Computed values

HISS gives barium scandium gold sulfide (BaScAuS3) [P2_1/m] a mean electron mass of 0.53 electron masses.
HSE predicts that a neutral zirconium antisite on the molybdenum site (ZrMo) in MoZrSeTe3 [P3m1] (24-atom cell) has a density of states within about 0.4 eV of the Fermi level of 0.380 states/eV per atom.
HSE predicts that a thin film exposing the (001) face of thallium zirconium bromide (Tl2ZrBr6) (about 12 Å thick (on the ordered crystal's own axes)) has an ionization potential of 7.14 eV.
HISS gives a (10-10)-oriented surface of Pt-Cu compound Pt3Cu2 [P-3m1] (9.4 Å film) a work function of 4.89 eV.
r²SCAN gives a neutral aluminum antisite on the scandium site (AlSc) (next to 1 Ag, 3 Al and 4 Ga) in Sc-Ag-Ga-Al compound Sc4AgGa2Al [R-3m] (32-atom cell) a density of states within about 0.4 eV of the Fermi level of 0.638 states/eV per atom.
MACE-MPA-0 (machine-learned potential) gives cobalt on the tantalum site (CoTa) in C15 Cr2Ta (1 in 8) a substitution energy of 1.59 eV.
r2SCAN+rVV10 gives a neutral tungsten antisite on the ruthenium site (WRu) in W-Ru-Co compound WRuCo2 [P4/mmm] (32-atom cell, from the pure elements) a defect formation energy of 0.72 eV.
r²SCAN predicts that rutile MgF2(101) (12.8 Å film) has an electron affinity of 1.71 eV.
GGA-PBEsol predicts that the neutral scandium vacancy (VSc) in yttrium scandium oxide (YScO3) [R-3] (40-atom cell) has a calculated widest gap near the Fermi level of 4.044 eV and a calculated gap between filled and empty levels of 0.253 eV. Experiment gives YScO3 (amorphous) a band gap of 6.0 eV (film).
OFR2 gives a neutral Bi interstitial in In2BiTe [R-3m] (28-atom cell) (remark: doubtful) a density of states within about 0.4 eV of the Fermi level of 0.380 states/eV per atom.
GGA-PBEsol gives the neutral strontium vacancy (VSr) (site 1 of 2) in strontium zirconium iron oxide (Sr3ZrFe2O9) [P-3m1] (45-atom cell) a density of states within about 0.4 eV of the Fermi level of 0.291 states/eV per atom, a spin polarisation near the Fermi level of -40.56 %, a net spin moment of the cell of 15.21 μB and a largest spin moment on one atom of 1.961 μB.
GGA-PBEsol predicts that aluminum on the lead site (AlPb) in lead cadmium tin selenide (PbCdSn2Se4) [P-1] (1 in 4) has a substitution energy of 0.16 eV.
GGA-PBEsol predicts that a (100)-oriented surface of Pd-Au-Sn compound Pd8AuSn2 [C2/m] (13.3 Å film) has a surface energy of 1.49 J/m².
r2SCAN+SOC predicts that the neutral rhodium vacancy (VRh) in Rh-Pd-Cu compound RhPd2Cu9 [P4/mmm] (48-atom cell, from the pure elements) (remark: doubtful: it includes the strain energy of another functional's geometry) has a defect formation energy of 1.05 eV.
GGA-PBEsol gives a (10-10)-oriented surface of iron germanide (Fe2Ge) [P-62m] (11.4 Å film) a density of states within about 0.2 eV of the Fermi level of 0.807 states/eV per atom, a spin polarisation near the Fermi level of -56.98 % and a largest spin moment on one atom of 2.542 μB.
HSE gives a neutral Ge-on-Pt antisite in a sheet of Ge2PtS2Te2 (35-atom cell, from the pure elements) a defect formation energy of 2.37 eV.